DFT results

Within HISS, As at the O position (As$_{O}$) in baddeleyite (zirconia) (on the O site with 3 Zr neighbours at a mean 2.09 Å, net spin 1 μB at charge +6 and 0 μB at charge +5, in a metastable form at charge +6) (remark: it has rearranged away from the named sites; one charge is never the lowest (negative U); an unsure charge correction; the host also self-traps holes; such barriers missed their lab check, and real ones can be far lower) is found to have a classical capture barrier from the configuration-coordinate curves (hole capture at charge +5) of 0.15 eV and a Marcus capture barrier (hole capture at charge +5) of 0.15 eV. Within hybrid DFT (HSE06), W on Hf's site next to interstitial H in monoclinic HfO2 (P21/c) (net spin 0 μB at charge +3 and 1 μB at charge +2) (remark: the pair isn't bound at some charges; from an extrapolated curve; such barriers missed their lab check, and real ones can be far lower) is found to have a classical capture barrier from the configuration-coordinate curves (electron capture at charge +3) of 1.27 eV. An interstitial H atom neighboring Ge at the Si position (H$_{i}$–Ge$_{Si}$) in low quartz (silica) (net spin 0 μB at charge +1 and 1 μB at charge 0) was studied in hybrid DFT (HSE06) (remark: it has rearranged away from the named sites; one charge is never the lowest (negative U); one vibration describes it poorly; such barriers missed their lab check, and real ones can be far lower), where its classical capture barrier from the configuration-coordinate curves (hole capture at charge 0) equals 1.09 eV and its Marcus capture barrier (hole capture at charge 0) equals 0.43 eV. La at the Zr position (La$_{Zr}$) in ordered Hf$_{0.5}$Zr$_{0.5}$O$_2$ (Pc) (net spin 3 μB at charge +2 and 2 μB at charge +1) was studied in HISS (remark: the same atoms are lower as another defect; the spin is unsure; the carrier changes its orbital on the way; the host also self-traps holes; from an extrapolated curve; such barriers missed their lab check, and real ones can be far lower), where its classical capture barrier from the configuration-coordinate curves (hole capture at charge +1) equals 0.04 eV.